hydrolysis of the In–N bond in the InN cluster model In(NH2)2(NH3)-NHIn(NH2)2(NH3) by H2O in aqueous solution, 3 further explicit waters, in pure water, hydrolysis by r2SCAN-D4/SMD//B3LYP-D4 (remark: this method missed its lab check; includes the metal's uptake of water; the metal may hold too few waters; forms with a further bridge, which can be much lower, were left out) -> Gibbs free energy of the reactant complex relative to the separated reactants at 25 °C -211.8 kJ/mol, ΔG(separated reactants → TS) at 25 °C for In–N rupture -169.7 kJ/mol, Gibbs energy ΔG of the post-reactive complex relative to the reactants at infinite separation (25 °C) -183.9 kJ/mol
hydrogen interstitial (H_i) in a-In-Ga-Sn-O with In:Ga:Sn = 4:1:1, 155-atom sample no. 5 by HISS + transition-state theory with r2SCAN prefactors (remark: a learned potential made the glass; the activation energy is too high, to judge by measurements on In-Ga-Zn oxides) -> activation energy for defect diffusion (charge +1, 100–400 °C) 1.41 eV, log10 D0 (cm²/s), q = +1, 100–400 °C -1.4
substitutional platinum on an ruthenium site in a-Ru50Zr50, mean over sites by r2SCAN (remark: a learned potential made the glass) -> Bader charge of Pt -1.77 e, Bader volume of Pt 24.0 Å^3, magnetic moment of the platinum atom, m(Pt) 0 μ_B, separation of the platinum atom from its closest neighbor 2.72 Å
protonolysis reaction W(OH)2F4(g) + H2O(g) → W(OH)3F3(g) + HF(g) by transition-state theory with Eckart tunneling on PW6B95-D3(BJ)//ωB97X-D3(BJ) (remark: the same calculation in ωB97M-V missed its lab check on rates) -> log₁₀ of the second-order rate constant (cm³ molecule⁻¹ s⁻¹) in the infinite-pressure limit at 100 °C -23.3, log₁₀ of the second-order rate constant (cm³ molecule⁻¹ s⁻¹) in the infinite-pressure limit at 200 °C -21.6, log₁₀ of the second-order rate constant (cm³ molecule⁻¹ s⁻¹) in the infinite-pressure limit at 300 °C -20.5, log₁₀ of the second-order rate constant (cm³ molecule⁻¹ s⁻¹) in the infinite-pressure limit at 400 °C -19.6
zircon-type HfSiO4, defect pair of B substituting for Si and P substituting for Si, charge 0, Cs symmetry, local vibrational mode: the 3rd highest of 6, in a phonon gap by PBEsol at r2SCAN's lattice (remark: its lab check passed, but had no case like this) -> ν_harm 820 cm⁻¹
Ru2Al3 (space group I4/mmm), vacancy-mediated Hf diffusion, on Al's site, paired with a vacancy of Al, rich limits set by the pure elements or spontaneous vacancies, ignoring other compounds by RPBE on r2SCAN geometries (remark: the same calculation in r2SCAN missed its lab check; a lower, disordered structure isn't counted; an upper bound; diffusion in real samples may be far faster) -> Ea for diffusion, equilibrium cv, Ru-rich 3.06 eV, Ea for diffusion, equilibrium cv, Al-rich 4.18 eV
a-InGaO (In:Ga = 3:1), In atom (bonded to 5 O at 2.05 to 2.46 Å), defect-free, quenched sample 6 by HSE06 on r2SCAN geometries (remark: such values missed their lab check, which had only other elements; a learned potential made the glass; the sign means little, as η is near 1) -> nuclear quadrupole interaction constant C_Q(¹¹⁵In) -102 MHz
α-Al2O3 (space group R-3c), Be on Al's site, charge 0, spin 1/2, about C1 symmetry, nucleus: Al with 6 O at 1.85 to 1.96 Å, 1.9 Å from the atom with the most spin by r2SCAN on HSE06 geometries (remark: the isotropic part lacks core polarization) -> isotropic hyperfine parameter a for ²⁷Al -17.6 MHz, ²⁷Al dipolar hyperfine coupling b (A∥ = a_iso + 2b) 0.83 MHz
monolayer graphene in vacuum, one impact of a neutral 25 eV F atom, incident along the normal, on a line that passes 1.10 Å from C at the top and 1.11 Å from C at the top, slab at 0 K, depths below the host's highest atom, negative above it by r2SCAN molecular dynamics (remark: one trajectory, not a mean) -> potential energy change at 0.6 fs -1.36 eV, potential energy change at 4.4 fs -1.46 eV, potential energy change at 8.2 fs 0.16 eV, potential energy change at 12.9 fs 8.82 eV, potential energy change at 14.8 fs 12.71 eV, potential energy change at 21.4 fs 13.15 eV
B4C (space group Cm), Pt in an interstitial position by DD-RSH-CAM (remark: a lower state may be missing; spin-orbit coupling matters here, and is left out; less sure for a partly filled d or f shell; this method missed its lab check) -> transition level ε(+/2+) measured from the VBM 0.47 eV, transition level ε(+/2+) measured down from the CBM 3.55 eV, transition level ε(0/+) measured from the VBM 0.98 eV, transition level ε(0/+) measured down from the CBM 3.03 eV, transition level ε(2−/0) measured from the VBM 3.19 eV, transition level ε(2−/0) measured down from the CBM 0.82 eV
sodium and gallium co-doped ZnO, hexagonal BN-like polymorph with planarity enforced, 16.7% and 16.7% of cation sites respectively, stress-free, one quasi-random Zn32Na8Ga8O48 cell by PBEsol (remark: not checked against measurements) -> total energy difference with respect to the wurtzite phase 75.5 meV per formula unit
Cd substituting for Ti at the (11-21)[1-100] symmetric tilt grain boundary in hcp Ti, one Cd atom per 0.25 nm² of boundary, pulled along its normal at 0 K with the lateral lattice held, 36-site bicrystal 5.1 Å across at its narrowest with boundaries 13 Å apart by r2SCAN (remark: not checked against measurements; a lower structure of the boundary may exist; the cell's two boundaries interact; the boundary hardly binds this guest, so it's unlikely to reach this coverage; a lower magnetic state may have been missed) -> relative change in theoretical tensile strength from the clean GB -21.0 %
hydroxyl-terminated hexagonal La2O3(0001) with a surface OH density of 10.0 nm⁻², C atom (in C5H7O2; bonded to H and 2 C) of reacted acetylacetone (enol) (split into C5H7O2 (on La) and H (on O)), coverage 0.83 per nm² by HSE06 ΔSCF on r2SCAN+rVV10 geometries (remark: its lab check passed, but had no case like this; one of several forms of this termination; the surface is metastable, as it has a lower form; other products may be lower; a little less sure, as it converged slowly) -> C 1s BE (vs. E_vac of the adsorbate-free surface, one-point calibration to experiment) 288.18 eV
Ru at the Ta-terminated Cu(111)/B1-TaN(111) coincidence interface, one solute atom per 0.72 nm², matched at 13:9 surface cells, rotated by 13.9°, TaN strained by -2.3% and -2.3% by RPBE (remark: the same calculation in r2SCAN missed its lab check; an idealized interface, with no sites tried inside the TaN; the partner has distorted; the conductor would break within itself first) -> solute-induced change in the work of separation per solute atom in the Rice-Wang model, solute on the Cu side after fracture (negative = embrittling) 0.88 eV
monoclinic HfO2 (space group P2_1/c), defect pair of Nb substituting for Hf and F in an interstitial position, charge -2, spin 1, about C1 symmetry, nucleus: Hf with 7 O at 2.01 to 2.27 Å, 3.37 Å from the atom with the most spin by HSE06 -> Voronoi spin population of the atom 0.006 electrons, d-orbital spin population in the atom's PAW sphere 0.005 electrons
amorphous In-Ga oxide (In:Ga = 1:2), O atom (bonded to 2 In and 1 Ga at 1.84 to 2.09 Å), defect-free, quenched sample 8 by HSE06 on r2SCAN geometries (remark: such values missed their lab check; a learned potential made the glass) -> oxygen-17 quadrupolar coupling C_Q -4.86 MHz